Computed values

the reaction N2H4* → 2 NH2* on Rh(111) precovered with 4.0 NH per nm², 1.01 nm² cell
functional: rev-vdW-DF2
length of the breaking N-N bond at the TS: 1.96 Å
imaginary frequency of the transition state (magnitude, rigid slab): 280 cm⁻¹
net Bader charge of the adsorbate at the transition state: -0.08 e
ZPE difference between transition state and initial state: -0.11 eV

NHN* dissociation to NH* + N* at the (10-11) surface of ruthenium
functional: rev-vdW-DF2
length of the breaking N-N bond at the TS: 1.85 Å
imaginary frequency of the transition state (magnitude, rigid slab): 572 cm⁻¹
net Bader charge of the adsorbate at the transition state: -1.07 e
ZPE difference between transition state and initial state: -0.07 eV

N$_{2}$H$_{4}$* → 2 NH$_{2}$* on N/Ti-terminated TiN(100)
functional: rev-vdW-DF2
length of the breaking N-N bond at the TS: 1.79 Å
imaginary frequency of the transition state (magnitude, rigid slab): 546 cm⁻¹
net Bader charge of the adsorbate at the transition state: -0.26 e
ZPE difference between transition state and initial state: -0.11 eV

dissociation step (CH₃)₂NNH₂(ad) → N(CH₃)₂(ad) + NH₂(ad) on β-Mo₂N(001) with mixed Mo/N termination
functional: rev-vdW-DF2
length of the breaking N-N bond at the TS: 1.78 Å
imaginary frequency of the transition state (magnitude, rigid slab): 513 cm⁻¹
net Bader charge of the adsorbate at the transition state: -0.17 e
ZPE difference between transition state and initial state: -0.09 eV

N₂* → 2 N* on Co(0001)
functional: rev-vdW-DF2
length of the breaking N-N bond at the TS: 1.77 Å
imaginary frequency of the transition state (magnitude, rigid slab): 498 cm⁻¹
net Bader charge of the adsorbate at the transition state: -1.36 e
ZPE difference between transition state and initial state: -0.09 eV

N₂(a) → 2 N(a) over Ir(211) predosed with F to 11.0 atoms/nm², 1.09 nm² surface supercell
functional: rev-vdW-DF2
remark: the barrier may be too high, as the path starts above the reactants' lowest state; the layer rearranges into a higher form than its reference, and a lower one may exist
length of the breaking N-N bond at the TS: 1.87 Å
imaginary frequency of the transition state (magnitude, rigid slab): 348 cm⁻¹
net Bader charge of the adsorbate at the transition state: -1.06 e
ZPE difference between transition state and initial state: -0.06 eV

NH₂N* dissociation to NH₂* + N* at the (111) surface of nickel
functional: rev-vdW-DF2
length of the breaking N-N bond at the TS: 1.84 Å
imaginary frequency of the transition state (magnitude, rigid slab): 446 cm⁻¹
net Bader charge of the adsorbate at the transition state: -0.70 e
ZPE difference between transition state and initial state: -0.05 eV

reaction N2* → 2 N* on Si-terminated C49-TiSi2(021) (axes a < c < b)
functional: rev-vdW-DF2
length of the breaking N-N bond at the TS: 1.71 Å
imaginary frequency of the transition state (magnitude, rigid slab): 479 cm⁻¹
net Bader charge of the adsorbate at the transition state: -2.99 e
ZPE difference between transition state and initial state: -0.04 eV